formula; symmetry; case; method; work function [eV]
CuOPTh; P4/nmm; (100) facet, 7.7 Å film; DFT-PBEsol; 3.27
manganese carbide Mn₃C₂; R-3c; (0001) facet, 8.8 Å film; DFT (r2SCAN); 4.89